Simulation summary

BMe3 adsorbed on bare W(110) (coverage 0.88 per nm², intact) was studied in r2SCAN+rVV10 (remark: this method missed its lab check), where its adsorption energy (negative if bound) equals -1.75 eV.

CF2/a-Al2O3 with 7.2 surface OH groups per nm² (coverage 0.90 per nm², intact) was studied in RPA+rSE@PBEsol//r2SCAN+rVV10 (remark: not checked against measurements; one small patch, and a learned potential made the glass; the surface is metastable, as it has a lower form; at best metastable, as a reacted form is lower in r2SCAN+rVV10; a bond of the surface opens), where its adsorption energy (negative if bound) equals -0.95 eV.

adsorbed MoCl4 on Mo(110) with preadsorbed Cl at 5.3 atoms/nm² (1.12 nm² cell) was studied in optB88-vdW//rev-vdW-DF2 (remark: the same calculation in rev-vdW-DF2 missed its lab check on clean surfaces; the layer rearranges into a higher form than its reference, and a lower one may exist; it may split as it lands), where its adsorption energy E_ads (negative = bound) equals -4.16 eV.

Within ωB97M-V//r2SCAN+rVV10, TiBr4/Si(100)-(2×1)-H (one H bonded to each dimer atom) (coverage 0.85 per nm², intact) (remark: not checked against measurements) is found to have an adsorption energy (negative if bound) of -0.50 eV.

Within ωB97M-V//r2SCAN+rVV10, SiH4 on bare, buckled-dimer Si0.5Ge0.5(100) with p(2×2) periodicity (coverage 0.82 per nm², intact) (remark: the same calculation in r2SCAN+rVV10 missed its lab check; one random arrangement of the alloy) is found to have an adsorption energy (negative if bound) of -0.54 eV.

iPr-dad adsorbed on Si-terminated CoSi2(111) (iPr-dad: 1,4-diisopropyl-1,4-diazabutadiene) was studied in optB88-vdW//rev-vdW-DF2 (remark: the same calculation in rev-vdW-DF2 missed its lab check), where its adsorption energy E_ads (negative = bound) equals -2.55 eV and its formation energy (gas-phase references: CH4, NH3, H2) equals 5.63 eV.

Within RPBE//rev-vdW-DF2, TaCp(CO)4 adsorbed on Al-terminated Al3Ta(110) (remark: the same calculation in rev-vdW-DF2 missed its lab check) is found to have an adsorption energy E_ads (negative = bound) of 1.12 eV and a formation energy relative to Ta(s), CH4(g), H2O(g) and H2(g) of 15.13 eV.

Within rev-vdW-DF2, Br* on Si-terminated Mo3Si(110) (* = surface-bound atom) (remark: this method missed its lab check) is found to have an adsorption energy E_ads (negative = bound) of -2.94 eV and a formation energy relative to HBr(g) and H2(g) of -1.26 eV.

Within rev-vdW-DF2, Ni(iPr-amd)2 adsorbed on Al/Ni-terminated NiAl(110) precovered with 21.9 Ni per nm² (1.64 nm² cell, iPr-amd: N,N'-diisopropylacetamidinate) (remark: this method missed its lab check on clean surfaces) is found to have an adsorption energy E_ads (negative = bound) of -3.67 eV.

Within r2SCAN+rVV10, AlMe2(OiPr) adsorbed on α-cristobalite SiO2(101) with 2.4 OSiMe3 and 2.4 OH per nm² (coverage 0.61 per nm², intact) (remark: not checked against measurements; distant slab atoms move, so it may depend on the cell's size; one of several forms of this termination; counts from the monomer, though the vapour can be largely dimers) is found to have an adsorption energy (negative if bound) of -1.14 eV.

Sn(NMe2)4 adsorbed on bare Ir(111) (coverage 0.98 per nm², intact) was studied in r2SCAN+rVV10 (remark: this method missed its lab check; partly dissociated, with a bond stretched by over 18%; at best metastable, as a reacted form is lower in r2SCAN+rVV10), where its adsorption energy (negative if bound) equals -4.53 eV.

Within rev-vdW-DF2//r2SCAN+rVV10, atomic H adsorbed on fluorinated bixbyite Y2O3(111), with 9.3 F per nm² (coverage 0.52 per nm²) (remark: not checked against measurements; a self-trapped state could be lower; the gap nearly closes, so it's sensitive to the cell and method; one of several forms of this termination) is found to have an adsorption energy (negative if bound) of -1.08 eV and an adsorption energy per half H2 molecule consumed, free H2 as reference of 1.35 eV.

HBr/Ge(100)-(2×1)-Cl (one Cl bonded to each dimer atom) (coverage 0.78 per nm², intact) was studied in rev-vdW-DF2//r2SCAN+rVV10 (remark: not checked against measurements), where its adsorption energy (negative if bound) equals -0.14 eV.

CH3Cl adsorbed on Al/Sc-terminated Al3Sc(111) was studied in r2SCAN+rVV10//rev-vdW-DF2 (remark: the same calculation in rev-vdW-DF2 missed its lab check), where its adsorption energy E_ads (negative = bound) equals -0.63 eV and its formation energy (gas-phase references: CH4, HCl, H2) equals 0.31 eV.

HNEt2 adsorbed on hydroxylated monoclinic ZrO2(-111), with 4.5 bridging OH per nm² (coverage 0.75 per nm², intact) was studied in ωB97M-V//r2SCAN+rVV10 (remark: not checked against measurements), where its adsorption energy (negative if bound) equals -1.45 eV.

Within optB88-vdW//rev-vdW-DF2, SiH3I on the Ru/Si-terminated CsCl-type RuSi(110) surface (remark: the same calculation in rev-vdW-DF2 missed its lab check; a pose with a barely broken bond is lower; some starts fell apart, so it may be short-lived) is found to have an adsorption energy E_ads (negative = bound) of -1.59 eV and a formation energy (gas-phase references: SiH4, HI, H2) of -2.25 eV.